First-principles data

Compound & Symmetry & Case & Functional & Result \\
\hline
monoclinic Cu3Al4 & C2/m & (100) facet, 17.4 Å film & MACE-MPA-0 (machine-learned potential) & surface energy 0.95 J/m^2 \\
EuGe2-type barium disilicide & - & neutral native Si interstitial, 54-atom cell, Si-rich & r²SCAN & ΔE_f 2.88 eV \\
monoclinic PdNi3Si4 & Pm & Pt-for-Ni substitution (site 1 of 3), 16.7% Pt & MS2 & near-Fermi-level density of states (DOS, window half-width ≈ 0.4 eV) 0.299 states/eV per atom \\
Mg2AsCl & P3m1 & S substituting for As, under -1.2% of biaxial strain in the (0001) plane (on the ordered crystal's own axes), 1 in 9 & rSCAN & calculated widest DOS gap near the Fermi level E_F 1.631 eV; calculated highest occupied to lowest unoccupied eigenvalue gap 0.000 eV \\